Crystal	Symmetry	Theory	Density [g/cm3]	Energy relative to competing phases [meV per atom]	Cohesive energy [eV/atom]	DOS at the Fermi level [per eV per atom]
Sr-Ca-Tl compound SrCa₂Tl	No. 82	DFT-PBE	3.99	35	2.10	0.93